Relaxed structures from a DFT study of the reaction AlCl3(g) → AlCl2* + Cl* (dissociative adsorption; the two halves go to the two atoms of one dimer) at whichever two nearby dimer atoms give the lowest path (bare Ge and bare Ge) on clean Ge(001)-2×1

They can include metastable forms and reference structures, such as a clean host or a free molecule. Learned potentials proposed many of the starting structures, and made any amorphous part.

A slab (AlCl3Ge112H32), relaxed in r2SCAN+rVV10 with the first 64 atoms held:
148
Lattice="16.001 0 0 0 16.001 0 0 0 25" pbc="T T F"
H 2 0.829 6
H 6 0.829 6
H 10.001 0.829 6
H 14.001 0.829 6
H 2 3.171 6
H 6 3.171 6
H 10.001 3.171 6
H 14.001 3.171 6
H 2 4.829 6
H 6 4.829 6
H 10.001 4.829 6
H 14.001 4.829 6
H 2 7.171 6
H 6 7.171 6
H 10.001 7.171 6
H 14.001 7.171 6
H 2 8.83 6
H 6 8.83 6
H 10.001 8.83 6
H 14.001 8.83 6
H 2 11.172 6
H 6 11.172 6
H 10.001 11.172 6
H 14.001 11.172 6
H 2 12.83 6
H 6 12.83 6
H 10.001 12.83 6
H 14.001 12.83 6
H 2 15.172 6
H 6 15.172 6
H 10.001 15.172 6
H 14.001 15.172 6
Ge 2 2 7
Ge 6 2 7
Ge 10.001 2 7
Ge 14.001 2 7
Ge 2 6 7
Ge 6 6 7
Ge 10.001 6 7
Ge 14.001 6 7
Ge 2 10.001 7
Ge 6 10.001 7
Ge 10.001 10.001 7
Ge 14.001 10.001 7
Ge 2 14.001 7
Ge 6 14.001 7
Ge 10.001 14.001 7
Ge 14.001 14.001 7
Ge 0 2 8.414
Ge 4 2 8.414
Ge 8.001 2 8.414
Ge 12.001 2 8.414
Ge 0 6 8.414
Ge 4 6 8.414
Ge 8.001 6 8.414
Ge 12.001 6 8.414
Ge 0 10.001 8.414
Ge 4 10.001 8.414
Ge 8.001 10.001 8.414
Ge 12.001 10.001 8.414
Ge 0 14.001 8.414
Ge 4 14.001 8.414
Ge 8.001 14.001 8.414
Ge 12.001 14.001 8.414
Ge 4.058 0 9.825
Ge 15.988 0.001 9.826
Ge 4.013 4.002 9.83
Ge 7.939 4.002 9.831
Ge 12.001 4.001 9.836
Ge 15.932 4.002 9.826
Ge 4.056 7.996 9.818
Ge 7.988 7.999 9.823
Ge 12.073 7.994 9.817
Ge 15.989 7.998 9.821
Ge 4.008 12.004 9.818
Ge 7.945 12.002 9.819
Ge 12.039 12.01 9.809
Ge 15.945 12.003 9.823
Ge 7.986 15.998 9.828
Ge 12.059 15.998 9.831
Ge 1.963 3.998 11.146
Ge 2.028 7.995 11.142
Ge 10.044 7.972 11.129
Ge 1.971 11.996 11.148
Ge 9.998 12.011 11.109
Ge 9.958 4.014 11.176
Ge 2.029 15.997 11.151
Ge 10.028 15.997 11.161
Ge 6.026 0.007 11.33
Ge 14.031 0.005 11.334
Ge 5.972 4.01 11.339
Ge 13.964 4.007 11.336
Ge 6.02 7.985 11.314
Ge 14.036 7.996 11.326
Ge 5.969 12.005 11.31
Ge 13.981 12.004 11.33
Ge 10.049 10.006 12.444
Ge 1.994 1.999 12.538
Ge 1.99 5.998 12.537
Ge 2.01 9.991 12.529
Ge 2.002 13.995 12.538
Ge 9.988 13.976 12.542
Ge 9.997 1.994 12.552
Ge 9.963 6.013 12.58
Ge 5.966 9.996 12.739
Ge 5.99 2.005 12.795
Ge 13.997 2.006 12.796
Ge 5.999 6.008 12.813
Ge 13.983 6.006 12.803
Ge 14.019 9.999 12.781
Ge 5.968 14 12.779
Ge 14.016 14.005 12.794
Ge 8.12 10.061 13.907
Ge 3.905 1.877 14.134
Ge 11.909 1.896 14.142
Ge 0.083 2.13 14.135
Ge 8.07 2.159 14.142
Ge 0.077 5.875 14.133
Ge 3.904 6.141 14.131
Ge 11.921 9.831 14.092
Ge 3.913 9.87 14.119
Ge 0.101 10.129 14.127
Ge 0.098 13.864 14.142
Ge 8.051 13.948 14.117
Ge 3.903 14.13 14.136
Ge 11.92 14.162 14.127
Ge 8.075 5.926 14.181
Ge 11.897 6.164 14.152
Ge 0.99 0 14.918
Ge 3.009 4.011 14.917
Ge 10.996 4.031 14.919
Ge 0.995 7.999 14.917
Ge 3.045 11.994 14.944
Ge 11.143 11.989 14.894
Ge 8.991 0.051 14.956
Ge 8.894 8.08 15.119
Ge 8.704 11.938 15.391
Ge 0.62 4.004 15.745
Ge 3.38 0.003 15.751
Ge 11.387 0.019 15.759
Ge 8.615 4.025 15.755
Ge 3.39 8.014 15.753
Ge 11.384 8.034 15.795
Ge 0.631 11.99 15.766
Cl 5.547 11.405 17.216
Cl 7.84 8.733 17.28
Al 7.636 11.001 17.435
Cl 8.486 11.524 19.284

A slab (AlCl3Ge112H32), relaxed in r2SCAN+rVV10 with the first 64 atoms held:
148
Lattice="16.001 0 0 0 16.001 0 0 0 25" pbc="T T F"
H 2 0.829 6
H 6 0.829 6
H 10.001 0.829 6
H 14.001 0.829 6
H 2 3.171 6
H 6 3.171 6
H 10.001 3.171 6
H 14.001 3.171 6
H 2 4.829 6
H 6 4.829 6
H 10.001 4.829 6
H 14.001 4.829 6
H 2 7.171 6
H 6 7.171 6
H 10.001 7.171 6
H 14.001 7.171 6
H 2 8.83 6
H 6 8.83 6
H 10.001 8.83 6
H 14.001 8.83 6
H 2 11.172 6
H 6 11.172 6
H 10.001 11.172 6
H 14.001 11.172 6
H 2 12.83 6
H 6 12.83 6
H 10.001 12.83 6
H 14.001 12.83 6
H 2 15.172 6
H 6 15.172 6
H 10.001 15.172 6
H 14.001 15.172 6
Ge 2 2 7
Ge 6 2 7
Ge 10.001 2 7
Ge 14.001 2 7
Ge 2 6 7
Ge 6 6 7
Ge 10.001 6 7
Ge 14.001 6 7
Ge 2 10.001 7
Ge 6 10.001 7
Ge 10.001 10.001 7
Ge 14.001 10.001 7
Ge 2 14.001 7
Ge 6 14.001 7
Ge 10.001 14.001 7
Ge 14.001 14.001 7
Ge 0 2 8.414
Ge 4 2 8.414
Ge 8.001 2 8.414
Ge 12.001 2 8.414
Ge 0 6 8.414
Ge 4 6 8.414
Ge 8.001 6 8.414
Ge 12.001 6 8.414
Ge 0 10.001 8.414
Ge 4 10.001 8.414
Ge 8.001 10.001 8.414
Ge 12.001 10.001 8.414
Ge 0 14.001 8.414
Ge 4 14.001 8.414
Ge 8.001 14.001 8.414
Ge 12.001 14.001 8.414
Ge 4.069 0.001 9.826
Ge 8 0.002 9.837
Ge 12.064 0.001 9.833
Ge 15.989 0.002 9.83
Ge 4.012 3.997 9.821
Ge 7.928 3.994 9.817
Ge 12.014 3.999 9.823
Ge 15.945 3.996 9.818
Ge 4.055 8.002 9.822
Ge 7.964 8.01 9.81
Ge 12.058 8.002 9.82
Ge 15.994 8.004 9.819
Ge 4.013 12.001 9.826
Ge 7.941 11.998 9.83
Ge 12.017 11.997 9.829
Ge 15.943 12.001 9.825
Ge 2.037 -0.001 11.147
Ge 1.972 3.992 11.142
Ge 9.957 3.969 11.128
Ge 2.03 7.997 11.15
Ge 10.005 8.013 11.112
Ge 10.044 0.015 11.178
Ge 1.971 11.997 11.152
Ge 9.974 11.999 11.159
Ge 6.038 0.005 11.335
Ge 14.03 0.01 11.341
Ge 5.965 3.995 11.326
Ge 13.981 3.985 11.316
Ge 6.02 8.002 11.329
Ge 14.034 8.004 11.312
Ge 5.97 12.006 11.334
Ge 13.975 12.008 11.332
Ge 9.953 6.004 12.441
Ge 2.01 1.997 12.54
Ge 1.989 5.99 12.526
Ge 1.997 9.996 12.542
Ge 10.015 9.982 12.543
Ge 2.005 14 12.535
Ge 10.037 2.014 12.584
Ge 10.003 13.995 12.553
Ge 14.035 5.997 12.744
Ge 6.017 2.004 12.801
Ge 14.002 2.008 12.815
Ge 5.98 5.999 12.782
Ge 5.986 10.003 12.792
Ge 14.032 9.999 12.781
Ge 6.003 14.006 12.799
Ge 14.012 14.006 12.8
Ge 11.879 6.06 13.91
Ge 3.924 1.875 14.134
Ge 0.095 2.142 14.136
Ge 8.08 5.823 14.089
Ge 0.092 5.869 14.119
Ge 3.896 6.131 14.124
Ge 3.905 9.864 14.141
Ge 11.948 9.951 14.121
Ge 0.096 10.127 14.141
Ge 8.083 10.159 14.125
Ge 0.098 13.876 14.135
Ge 8.091 13.892 14.143
Ge 3.914 14.133 14.135
Ge 11.928 14.163 14.144
Ge 11.926 1.928 14.184
Ge 8.101 2.16 14.151
Ge 0.992 0.01 14.92
Ge 9.001 0.027 14.92
Ge 3.004 4 14.913
Ge 0.957 7.992 14.948
Ge 8.854 7.983 14.895
Ge 3.011 12.001 14.915
Ge 11.008 12.054 14.961
Ge 11.101 4.081 15.123
Ge 11.292 7.939 15.391
Ge 3.383 0.005 15.746
Ge 11.382 0.027 15.757
Ge 0.613 4.015 15.756
Ge 8.611 4.029 15.791
Ge 3.373 7.992 15.765
Ge 0.622 12.001 15.75
Ge 8.609 12.014 15.761
Cl 14.466 7.402 17.182
Cl 12.152 4.745 17.289
Al 12.376 7.011 17.43
Cl 11.56 7.558 19.286

A slab (AlCl3Ge112H32), relaxed in r2SCAN+rVV10 with the first 64 atoms held:
148
Lattice="16.001 0 0 0 16.001 0 0 0 25" pbc="T T F"
H 2 0.829 6
H 6 0.829 6
H 10.001 0.829 6
H 14.001 0.829 6
H 2 3.171 6
H 6 3.171 6
H 10.001 3.171 6
H 14.001 3.171 6
H 2 4.829 6
H 6 4.829 6
H 10.001 4.829 6
H 14.001 4.829 6
H 2 7.171 6
H 6 7.171 6
H 10.001 7.171 6
H 14.001 7.171 6
H 2 8.83 6
H 6 8.83 6
H 10.001 8.83 6
H 14.001 8.83 6
H 2 11.172 6
H 6 11.172 6
H 10.001 11.172 6
H 14.001 11.172 6
H 2 12.83 6
H 6 12.83 6
H 10.001 12.83 6
H 14.001 12.83 6
H 2 15.172 6
H 6 15.172 6
H 10.001 15.172 6
H 14.001 15.172 6
Ge 2 2 7
Ge 6 2 7
Ge 10.001 2 7
Ge 14.001 2 7
Ge 2 6 7
Ge 6 6 7
Ge 10.001 6 7
Ge 14.001 6 7
Ge 2 10.001 7
Ge 6 10.001 7
Ge 10.001 10.001 7
Ge 14.001 10.001 7
Ge 2 14.001 7
Ge 6 14.001 7
Ge 10.001 14.001 7
Ge 14.001 14.001 7
Ge 0 2 8.414
Ge 4 2 8.414
Ge 8.001 2 8.414
Ge 12.001 2 8.414
Ge 0 6 8.414
Ge 4 6 8.414
Ge 8.001 6 8.414
Ge 12.001 6 8.414
Ge 0 10.001 8.414
Ge 4 10.001 8.414
Ge 8.001 10.001 8.414
Ge 12.001 10.001 8.414
Ge 0 14.001 8.414
Ge 4 14.001 8.414
Ge 8.001 14.001 8.414
Ge 12.001 14.001 8.414
Ge 4.056 0.004 9.818
Ge 7.988 0.001 9.824
Ge 12.072 0.006 9.817
Ge 15.987 0.003 9.821
Ge 4.013 3.998 9.83
Ge 7.938 3.999 9.832
Ge 12.001 3.999 9.836
Ge 15.931 4 9.826
Ge 4.059 8 9.825
Ge 7.985 8.003 9.828
Ge 12.06 8.003 9.83
Ge 15.987 8.001 9.826
Ge 4.007 11.997 9.818
Ge 7.944 12 9.819
Ge 12.037 11.992 9.81
Ge 15.944 11.999 9.822
Ge 2.026 0.01 11.14
Ge 10.044 0.03 11.13
Ge 1.963 4.002 11.145
Ge 2.029 8.005 11.149
Ge 1.969 12.006 11.148
Ge 9.996 11.988 11.11
Ge 9.958 3.984 11.177
Ge 10.027 8.001 11.159
Ge 6.02 0.016 11.315
Ge 14.035 0.006 11.327
Ge 5.971 3.99 11.34
Ge 13.963 3.995 11.335
Ge 6.026 7.992 11.331
Ge 14.03 7.996 11.334
Ge 5.968 11.997 11.311
Ge 13.98 12 11.329
Ge 10.045 13.995 12.443
Ge 1.99 2.004 12.539
Ge 1.996 6.002 12.534
Ge 2 10.006 12.54
Ge 9.985 10.02 12.541
Ge 2.006 14.013 12.524
Ge 9.961 1.986 12.585
Ge 9.997 6.004 12.551
Ge 5.964 14.005 12.742
Ge 5.999 1.993 12.814
Ge 13.981 1.996 12.801
Ge 5.989 5.994 12.798
Ge 13.997 5.996 12.798
Ge 5.968 10.002 12.778
Ge 14.013 9.999 12.793
Ge 14.018 14.003 12.782
Ge 8.119 13.941 13.911
Ge 3.904 1.86 14.133
Ge 0.074 2.127 14.132
Ge 8.072 5.838 14.143
Ge 0.085 5.87 14.132
Ge 3.902 6.126 14.133
Ge 11.909 6.108 14.142
Ge 11.915 9.843 14.124
Ge 3.903 9.872 14.137
Ge 8.051 10.05 14.118
Ge 0.095 10.137 14.143
Ge 0.102 13.873 14.126
Ge 3.906 14.136 14.113
Ge 11.919 14.177 14.091
Ge 11.898 1.841 14.152
Ge 8.074 2.073 14.187
Ge 0.994 0.002 14.916
Ge 3.005 3.991 14.918
Ge 10.997 3.974 14.92
Ge 0.99 8 14.915
Ge 3.041 12.01 14.939
Ge 11.143 12.018 14.896
Ge 8.991 7.948 14.958
Ge 8.897 15.921 15.125
Ge 8.703 12.06 15.391
Ge 0.615 3.997 15.745
Ge 8.617 3.975 15.76
Ge 3.379 7.999 15.751
Ge 11.39 7.987 15.759
Ge 0.628 12.012 15.767
Ge 3.388 15.988 15.753
Ge 11.388 15.972 15.793
Cl 5.531 12.62 17.187
Cl 7.864 15.259 17.294
Al 7.624 12.993 17.431
Cl 8.434 12.444 19.29

A slab (AlCl3Ge112H32), relaxed in r2SCAN+rVV10 with the first 64 atoms held:
148
Lattice="16.001 0 0 0 16.001 0 0 0 25" pbc="T T F"
H 2 0.829 6
H 6 0.829 6
H 10.001 0.829 6
H 14.001 0.829 6
H 2 3.171 6
H 6 3.171 6
H 10.001 3.171 6
H 14.001 3.171 6
H 2 4.829 6
H 6 4.829 6
H 10.001 4.829 6
H 14.001 4.829 6
H 2 7.171 6
H 6 7.171 6
H 10.001 7.171 6
H 14.001 7.171 6
H 2 8.83 6
H 6 8.83 6
H 10.001 8.83 6
H 14.001 8.83 6
H 2 11.172 6
H 6 11.172 6
H 10.001 11.172 6
H 14.001 11.172 6
H 2 12.83 6
H 6 12.83 6
H 10.001 12.83 6
H 14.001 12.83 6
H 2 15.172 6
H 6 15.172 6
H 10.001 15.172 6
H 14.001 15.172 6
Ge 2 2 7
Ge 6 2 7
Ge 10.001 2 7
Ge 14.001 2 7
Ge 2 6 7
Ge 6 6 7
Ge 10.001 6 7
Ge 14.001 6 7
Ge 2 10.001 7
Ge 6 10.001 7
Ge 10.001 10.001 7
Ge 14.001 10.001 7
Ge 2 14.001 7
Ge 6 14.001 7
Ge 10.001 14.001 7
Ge 14.001 14.001 7
Ge 0 2 8.414
Ge 4 2 8.414
Ge 8.001 2 8.414
Ge 12.001 2 8.414
Ge 0 6 8.414
Ge 4 6 8.414
Ge 8.001 6 8.414
Ge 12.001 6 8.414
Ge 0 10.001 8.414
Ge 4 10.001 8.414
Ge 8.001 10.001 8.414
Ge 12.001 10.001 8.414
Ge 0 14.001 8.414
Ge 4 14.001 8.414
Ge 8.001 14.001 8.414
Ge 12.001 14.001 8.414
Ge 4.065 0.001 9.822
Ge 4.017 4.001 9.827
Ge 7.939 4.001 9.827
Ge 12.012 4 9.825
Ge 15.944 3.998 9.819
Ge 4.06 7.998 9.824
Ge 7.973 7.995 9.817
Ge 12.047 7.998 9.825
Ge 15.989 7.999 9.822
Ge 4.012 12.002 9.822
Ge 7.934 12.007 9.818
Ge 12.019 12.006 9.816
Ge 15.945 12.006 9.817
Ge 8.001 15.999 9.837
Ge 12.062 15.999 9.832
Ge 15.984 15.999 9.832
Ge 2.034 0 11.145
Ge 1.971 3.999 11.145
Ge 2.03 8.002 11.147
Ge 10.007 7.994 11.139
Ge 1.969 12.001 11.145
Ge 9.973 12.022 11.122
Ge 9.97 4.003 11.152
Ge 10.045 15.987 11.181
Ge 6.032 0.003 11.327
Ge 5.974 4.002 11.337
Ge 13.976 3.986 11.318
Ge 6.025 7.995 11.331
Ge 14.024 8.002 11.314
Ge 5.966 12.005 11.322
Ge 13.98 12.022 11.312
Ge 14.023 15.99 11.345
Ge 2.002 2 12.536
Ge 2.001 5.999 12.533
Ge 9.966 6.002 12.541
Ge 1.997 10.002 12.538
Ge 9.959 10.019 12.465
Ge 2.001 14 12.534
Ge 9.997 2.008 12.553
Ge 10.022 13.976 12.578
Ge 14.03 10.019 12.744
Ge 6.001 2 12.794
Ge 14.004 1.996 12.796
Ge 6.003 5.998 12.809
Ge 14.034 5.991 12.762
Ge 5.993 10.003 12.775
Ge 6 14.006 12.782
Ge 13.987 13.991 12.823
Ge 11.898 9.97 13.962
Ge 11.921 1.836 14.145
Ge 3.914 1.871 14.132
Ge 0.09 2.126 14.132
Ge 8.082 2.12 14.146
Ge 0.094 5.866 14.132
Ge 11.933 5.994 14.063
Ge 3.909 6.132 14.132
Ge 3.915 9.873 14.125
Ge 0.082 10.135 14.133
Ge 8.091 10.177 14.071
Ge 0.09 13.866 14.13
Ge 8.074 13.857 14.127
Ge 3.916 14.132 14.125
Ge 8.092 5.852 14.161
Ge 11.907 14.078 14.206
Ge 3.012 4 14.918
Ge 0.979 8.003 14.914
Ge 3.017 12.003 14.914
Ge 0.989 15.996 14.916
Ge 8.984 15.982 14.911
Ge 10.98 3.928 14.966
Ge 8.851 8.043 15.022
Ge 10.982 11.949 15.092
Ge 11.341 8.011 15.301
Ge 3.372 8.006 15.744
Ge 3.379 15.999 15.743
Ge 0.62 3.995 15.75
Ge 8.591 3.983 15.785
Ge 0.625 12.003 15.751
Ge 8.52 11.988 15.77
Ge 11.362 15.985 15.76
Cl 8.728 8.442 17.516
Al 10.977 8.713 17.624
Cl 11.452 10.849 17.687
Cl 11.706 7.714 19.315

A slab (AlCl3Ge112H32), relaxed in r2SCAN+rVV10 with the first 64 atoms held:
148
Lattice="16.001 0 0 0 16.001 0 0 0 25" pbc="T T F"
H 2 0.829 6
H 6 0.829 6
H 10.001 0.829 6
H 14.001 0.829 6
H 2 3.171 6
H 6 3.171 6
H 10.001 3.171 6
H 14.001 3.171 6
H 2 4.829 6
H 6 4.829 6
H 10.001 4.829 6
H 14.001 4.829 6
H 2 7.171 6
H 6 7.171 6
H 10.001 7.171 6
H 14.001 7.171 6
H 2 8.83 6
H 6 8.83 6
H 10.001 8.83 6
H 14.001 8.83 6
H 2 11.172 6
H 6 11.172 6
H 10.001 11.172 6
H 14.001 11.172 6
H 2 12.83 6
H 6 12.83 6
H 10.001 12.83 6
H 14.001 12.83 6
H 2 15.172 6
H 6 15.172 6
H 10.001 15.172 6
H 14.001 15.172 6
Ge 2 2 7
Ge 6 2 7
Ge 10.001 2 7
Ge 14.001 2 7
Ge 2 6 7
Ge 6 6 7
Ge 10.001 6 7
Ge 14.001 6 7
Ge 2 10.001 7
Ge 6 10.001 7
Ge 10.001 10.001 7
Ge 14.001 10.001 7
Ge 2 14.001 7
Ge 6 14.001 7
Ge 10.001 14.001 7
Ge 14.001 14.001 7
Ge 0 2 8.414
Ge 4 2 8.414
Ge 8.001 2 8.414
Ge 12.001 2 8.414
Ge 0 6 8.414
Ge 4 6 8.414
Ge 8.001 6 8.414
Ge 12.001 6 8.414
Ge 0 10.001 8.414
Ge 4 10.001 8.414
Ge 8.001 10.001 8.414
Ge 12.001 10.001 8.414
Ge 0 14.001 8.414
Ge 4 14.001 8.414
Ge 8.001 14.001 8.414
Ge 12.001 14.001 8.414
Ge 4.063 0.001 9.823
Ge 12.063 -0.001 9.833
Ge 4.015 4 9.827
Ge 7.95 4.006 9.837
Ge 12.013 4.004 9.836
Ge 15.938 4.002 9.828
Ge 4.047 7.997 9.819
Ge 7.967 7.987 9.808
Ge 12.06 7.997 9.818
Ge 15.988 7.997 9.82
Ge 4.004 12.003 9.821
Ge 7.934 12.011 9.806
Ge 12.025 12.004 9.817
Ge 15.944 12.008 9.818
Ge 8.006 15.998 9.837
Ge 15.98 15.997 9.836
Ge 2.034 0.003 11.146
Ge 1.971 4.004 11.147
Ge 2.024 8.007 11.15
Ge 10.009 7.98 11.106
Ge 1.966 12.004 11.149
Ge 9.965 12.035 11.104
Ge 9.978 4.014 11.185
Ge 10.048 15.981 11.183
Ge 6.037 0.003 11.324
Ge 5.976 3.994 11.334
Ge 13.971 3.998 11.344
Ge 6.015 7.984 11.313
Ge 14.033 8 11.318
Ge 5.97 12.006 11.307
Ge 13.987 12.014 11.321
Ge 14.021 15.98 11.357
Ge 9.96 10.004 12.394
Ge 2.004 2.004 12.535
Ge 2.003 6.005 12.535
Ge 1.977 10.006 12.542
Ge 2.012 14.006 12.539
Ge 10.014 1.999 12.561
Ge 10.036 6.041 12.584
Ge 10.076 13.972 12.571
Ge 5.943 9.997 12.741
Ge 14.011 10.004 12.748
Ge 6.004 1.995 12.799
Ge 14.013 1.993 12.802
Ge 5.989 5.995 12.795
Ge 14.028 6.01 12.799
Ge 5.995 13.998 12.775
Ge 13.983 13.981 12.843
Ge 11.843 10.02 13.887
Ge 8.061 10.034 13.989
Ge 3.915 1.873 14.133
Ge 0.099 2.122 14.136
Ge 8.092 2.125 14.149
Ge 8.077 5.837 14.145
Ge 0.104 5.875 14.141
Ge 3.906 6.138 14.139
Ge 3.896 9.878 14.127
Ge 0.066 10.139 14.14
Ge 0.098 13.862 14.135
Ge 8.104 13.964 14.081
Ge 3.926 14.136 14.135
Ge 11.932 1.847 14.154
Ge 11.967 6.103 14.189
Ge 11.903 13.987 14.239
Ge 3.013 4.003 14.92
Ge 0.975 8.017 14.93
Ge 8.937 7.972 14.904
Ge 3.017 12.011 14.916
Ge 1 15.989 14.919
Ge 9.056 0.028 14.951
Ge 11.019 3.971 14.967
Ge 8.885 11.954 15.287
Ge 11.34 8.16 15.47
Ge 11.394 11.849 15.493
Ge 3.391 0.003 15.751
Ge 0.627 3.997 15.751
Ge 8.622 3.987 15.767
Ge 3.376 8.013 15.756
Ge 0.629 11.999 15.763
Ge 11.423 15.959 15.769
Al 11.994 10.008 17.18
Cl 7.867 11.907 17.224
Cl 14.117 9.812 17.265
Cl 10.936 9.949 18.995

A slab (AlCl3Ge112H32), relaxed in r2SCAN+rVV10 with the first 64 atoms held:
148
Lattice="16.001 0 0 0 16.001 0 0 0 25" pbc="T T F"
H 2 0.829 6
H 6 0.829 6
H 10.001 0.829 6
H 14.001 0.829 6
H 2 3.171 6
H 6 3.171 6
H 10.001 3.171 6
H 14.001 3.171 6
H 2 4.829 6
H 6 4.829 6
H 10.001 4.829 6
H 14.001 4.829 6
H 2 7.171 6
H 6 7.171 6
H 10.001 7.171 6
H 14.001 7.171 6
H 2 8.83 6
H 6 8.83 6
H 10.001 8.83 6
H 14.001 8.83 6
H 2 11.172 6
H 6 11.172 6
H 10.001 11.172 6
H 14.001 11.172 6
H 2 12.83 6
H 6 12.83 6
H 10.001 12.83 6
H 14.001 12.83 6
H 2 15.172 6
H 6 15.172 6
H 10.001 15.172 6
H 14.001 15.172 6
Ge 2 2 7
Ge 6 2 7
Ge 10.001 2 7
Ge 14.001 2 7
Ge 2 6 7
Ge 6 6 7
Ge 10.001 6 7
Ge 14.001 6 7
Ge 2 10.001 7
Ge 6 10.001 7
Ge 10.001 10.001 7
Ge 14.001 10.001 7
Ge 2 14.001 7
Ge 6 14.001 7
Ge 10.001 14.001 7
Ge 14.001 14.001 7
Ge 0 2 8.414
Ge 4 2 8.414
Ge 8.001 2 8.414
Ge 12.001 2 8.414
Ge 0 6 8.414
Ge 4 6 8.414
Ge 8.001 6 8.414
Ge 12.001 6 8.414
Ge 0 10.001 8.414
Ge 4 10.001 8.414
Ge 8.001 10.001 8.414
Ge 12.001 10.001 8.414
Ge 0 14.001 8.414
Ge 4 14.001 8.414
Ge 8.001 14.001 8.414
Ge 12.001 14.001 8.414
Ge 4.061 0 9.822
Ge 8 0.004 9.833
Ge 12.059 0.002 9.834
Ge 15.98 -0.001 9.832
Ge 4.016 3.996 9.819
Ge 7.936 4 9.821
Ge 12.019 4.002 9.824
Ge 15.947 3.997 9.816
Ge 4.054 8 9.818
Ge 7.979 8.002 9.819
Ge 12.059 7.999 9.821
Ge 15.986 8.004 9.823
Ge 4.007 12.001 9.826
Ge 7.948 12 9.82
Ge 12.021 11.999 9.828
Ge 15.936 12.003 9.824
Ge 1.976 3.989 11.138
Ge 9.967 3.99 11.143
Ge 2.028 8 11.144
Ge 10.021 8.031 11.138
Ge 9.972 12.02 11.149
Ge 2.032 15.995 11.144
Ge 1.964 11.998 11.151
Ge 10.037 15.999 11.178
Ge 6.031 -0.001 11.32
Ge 5.97 3.985 11.325
Ge 13.984 3.981 11.317
Ge 6.022 7.997 11.319
Ge 14.026 8.022 11.325
Ge 5.976 12.005 11.315
Ge 13.98 12.017 11.338
Ge 14.023 15.983 11.348
Ge 2.007 1.994 12.534
Ge 2.003 5.99 12.515
Ge 9.97 6.019 12.494
Ge 2 9.994 12.542
Ge 10.06 10.014 12.527
Ge 2 13.999 12.541
Ge 10.017 2.016 12.566
Ge 10.056 13.999 12.557
Ge 14.054 5.997 12.741
Ge 6.005 1.989 12.793
Ge 14.015 1.994 12.797
Ge 5.971 5.993 12.774
Ge 5.974 10.004 12.768
Ge 14.001 10.013 12.798
Ge 5.994 13.999 12.78
Ge 13.957 13.999 12.838
Ge 11.929 6.047 13.996
Ge 3.919 1.864 14.131
Ge 0.1 2.126 14.131
Ge 8.089 2.113 14.139
Ge 8.059 5.778 14.104
Ge 0.112 5.868 14.111
Ge 3.897 6.126 14.127
Ge 3.908 9.87 14.141
Ge 0.086 10.138 14.133
Ge 8.092 10.075 14.054
Ge 11.916 10.21 14.127
Ge 0.078 13.869 14.127
Ge 8.096 13.952 14.095
Ge 3.917 14.128 14.133
Ge 11.941 1.843 14.161
Ge 11.872 13.955 14.197
Ge 9.058 0.019 14.931
Ge 3.008 3.99 14.913
Ge 8.826 7.934 14.908
Ge 0.973 8.006 14.922
Ge 3.014 12.003 14.924
Ge 0.993 15.991 14.917
Ge 11.024 3.967 14.99
Ge 11.262 8.125 15.312
Ge 8.976 12.004 15.359
Ge 0.616 4.004 15.745
Ge 0.623 12.005 15.749
Ge 11.421 15.939 15.723
Ge 3.386 15.997 15.748
Ge 8.593 3.973 15.767
Ge 3.378 7.994 15.758
Ge 11.506 12.035 15.812
Al 12.464 6.742 16.845
Cl 14.462 7.217 17.295
Cl 7.846 11.947 17.253
Cl 11.779 4.943 17.753
